With r2SCAN+rVV10//rev-vdW-DF2, we obtain for the dissociation of adsorbed HCN into adsorbed CN and H on the Si/Ti-terminated Ti5Si3(0001) surface (remark: the same calculation in rev-vdW-DF2 missed its lab check; run without spin, with rev-vdW-DF2's change with spin added; the program warned about an electronic state) an activation energy from the adsorbed reactant of 1.88 eV and a transition-state energy referenced to the vapour-phase reactant of -2.55 eV.

With r2SCAN+rVV10//rev-vdW-DF2, we obtain for the reaction CH3CCH* → CH3CC* + H* on Si-terminated Mo5Si3(110) (remark: the same calculation in rev-vdW-DF2 missed its lab check) an activation energy from the adsorbed reactant of 1.61 eV and a transition-state energy referenced to the vapour-phase reactant of -1.26 eV.

Calculations on I transfer from adsorbed Al(CH3CH(CH3)O)I to the Al-terminated γ-TiAl(110) surface leaving adsorbed Al(CH3CH(CH3)O) with RPBE//rev-vdW-DF2 yield an activation energy from the adsorbed reactant of 0.71 eV.

Calculations on the reaction Ti(CH3CH(CH3)O)2(NH)* → Ti(CH3CH(CH3)O)(NH)* + CH3CH(CH3)O* on N/Ti-terminated TiN(100) with rev-vdW-DF2 (remark: this method missed its lab check) yield an activation energy from the adsorbed reactant of 1.70 eV.

Calculations on the reaction SiH2* → SiH* + H* on Ni(111) with r2SCAN+rVV10//rev-vdW-DF2 (remark: the same calculation in rev-vdW-DF2 missed its lab check) yield an activation energy from the adsorbed reactant of 0.04 eV.

Calculations on the reaction cyclo[C(C(C)2)CCC(CH3)(O)CHCH]* → cyclo[C(CC)CCC(CH3)(O)CHCH]* + C* on Ru(10-11) with rev-vdW-DF2 (remark: this method missed its lab check) yield an activation energy from the adsorbed reactant of 0.72 eV.

With optB88-vdW//rev-vdW-DF2, we obtain for CH3CH* dissociation to CH2CH* + H* at the (0001) surface of cobalt (remark: the same calculation in rev-vdW-DF2 missed its lab check) an activation energy from the adsorbed reactant of 0.47 eV.

Calculations on CH3C(O)CHCCH2* dissociation to CH3C(O)CHCCH* + H* at the (321) surface of molybdenum with RPBE//rev-vdW-DF2 yield an activation energy from the adsorbed reactant of 0.28 eV and a transition-state energy referenced to the vapour-phase reactant of -2.62 eV.